Computed values

crystal; space group; system; functional; calculated band gap Eg [eV]
Ir5Rh4; Immm, No. 71; (0 0 1)-oriented surface, t_film = 22.8 Å; HISS; 0.00
Y2Sc2Ge2N; I4/mmm, No. 139; (1 0 0)-oriented surface, t_film = 4.3 Å; DFT (PBEsol); 0.00
MgAg2GeTe4; I-42m, No. 121; (1 0 0)-oriented surface, t_film = 9.5 Å; HSE06 hybrid DFT; 0.90
Ti3Pd3Ge2Si; P-62m, No. 189; (10-10)-oriented surface, t_film = 17.0 Å; HSEsol; 0.00
Ga2Al3Sb5; I-4m2, No. 119; (1 0 0)-oriented surface, t_film = 8.7 Å; HSE06 hybrid DFT; 1.26
Hf3ScGe4Sb4; I4mm, No. 107; -; DFT (PBEsol); 0.00
HfRu2Ge; Fm-3m, No. 225; -; PBEsol+DMFT; 0.00
Ta3WC3; R3m; (11-20) surface, 4.6 Å film; r2SCAN meta-GGA; 0.00
Mg4LaIr2; P42/mnm, No. 136; -; HSE06 hybrid DFT; 0.00
Mg2SSe; Pmmn, No. 59; (1 0 0)-oriented surface, t_film = 3.8 Å; HSE06@PBE; 2.90
AuCu8; -; (101)-cut slab, ~10 Å thick ({311} of the parent cubic lattice); HSE06 hybrid DFT; 0.00
VNi2Ga; I4/mmm, No. 139; (1 0 0)-oriented surface, t_film = 7.8 Å; HSE06 hybrid DFT; 0.00
PbSnTe2; R3m; (11-20) surface, 4.4 Å film; r2SCAN meta-GGA; 1.01
CaPdBi; Pnma, No. 62; (1 0 0)-oriented surface, t_film = 3.7 Å; HSE06 hybrid DFT; 0.00
NiCu; I41/amd, No. 141; (0 0 1)-oriented surface, t_film = 15.7 Å; HSE06 hybrid DFT; 0.00
BaMg3Ga2; C2/m, No. 12; -; HSE06 hybrid DFT; 0.00
SnSi; P21, No. 4; -; HSE06 hybrid DFT; 0.69
LaPdAuGe2; -; (100)-cut slab, ≈9-Å-thick layer with the outermost Au substituted by Cd, indices in the ordered crystal's lattice basis; HSE06 hybrid DFT; 0.00
PbCl2F; I4/mmm, No. 139; -; MGGAC; 1.52
AgSnBi; I4mm; (100) surface, 5.0 Å film; HISS; 0.00
Rb3O4F; I4/mmm; (100) surface, 6.1 Å film; HSEsol; 0.00
ScZr3In3; -; (0001)-cut slab, ≈12-Å-thick layer with the outermost In substituted by Ga, indices in the ordered crystal's lattice basis; r2SCAN meta-GGA; 0.00
NbW8; I4/mmm, No. 139; (1 0 0)-oriented surface, t_film = 9.5 Å; HSE12; 0.00
CsK3Li2Sb2; Pm; -; r²SCANh; 1.65